DFT results

compound	symmetry	system	functional	remark	result	measured
rhombohedral cuprous nitrate (CuNO₃)	R3̄c, no. 167	-	MS0	-	formation energy -0.20 eV/atom	-
monoclinic HgIn₂TeSe₃	Cm, no. 8	-	HSE12	-	bulk modulus 32 GPa	-
RbK3Zn2As2H2	Pm	-3.6% uniaxial strain along [001], other dimensions held	r2SCAN meta-GGA	-	lowest optical phonon at the zone centre (negative if imaginary) 49.62 cm⁻¹; mean electronic relative permittivity 5.227; long-wavelength refractive index (mean over directions) 2.286	-
yttrium hypocarbide electride	-	[112̄0]–[11̄00] shear strain: +1.5%	r2SCAN meta-GGA	-	lowest optical phonon at the zone centre (negative if imaginary) 128.6 cm⁻¹	-
BAl4Sb5	Cm	-	PET-OMat-S+D3(BJ) (machine-learned potential)	-	bulk modulus 60 GPa	-
tetragonal CaGeC	P4/nmm, no. 129	-	DFT (PBEsol)	-	density of states within about 0.2 eV of the Fermi level 0.284 states/eV per atom; shear modulus (Hill average) 43.12 GPa; Young's modulus (Hill average) 105.2 GPa; elastic constant C11 117.1 GPa; elastic constant C12 26.84 GPa; elastic constant C13 26.81 GPa	-
tetragonal Ag₂InGaSe₄	I4̄2m, no. 121	-	DFT-LDA	-	volume 25.3 Å³/atom	-
AgAuAl2O4	P-6m2	+3% uniaxial strain along [0001]	r2SCAN meta-GGA	-	mean transverse strain -0.519 %	-
trigonal KPbIrH₆	P3m1, no. 156	-	r2SCAN meta-GGA	-	lowest optical phonon at the zone centre (negative if imaginary) 59.42 cm⁻¹; mean electronic relative permittivity 4.934; long-wavelength refractive index (mean over directions) 2.221; birefringence (extraordinary less ordinary index) -0.493	-
tetragonal YSc₂InN₄	P4mm, no. 99	-	HSE06 hybrid DFT	-	calculated smallest direct gap 1.454 eV	-
rhombohedral Ta₂Nb₂C₃	R3m, no. 160	-	PET-MAD-S 1.6 (machine-learned potential)	-	formation energy -0.69 eV/atom	-
monoclinic Cs₂Rb₄OTe₂	C2/m, no. 12	-	r2SCAN meta-GGA	doubtful: two programs disagree under PBEsol	mean distance from Cs to its nearest neighbour 2.786 Å	-
Cu2O	Pn-3m	+1.5% uniaxial strain along [111]	HSE06 hybrid DFT	-	calculated band gap 2.04 eV	unstrained Cu2O (Pn-3m): band gap 2.1 eV (direct)
Pd2InHf	Cmmm	-	DFT (PBEsol)	-	volume 17.7 Å³/atom	-
LiYRhSb	F-43m	-	DFT (PBEsol)	-	electron effective mass 0.39 m_e	-
monoclinic Be₄SO₃	Cm, no. 8	-	r2SCAN meta-GGA	doubtful	hole mass (harmonic mean over directions) 0.491 m_e	-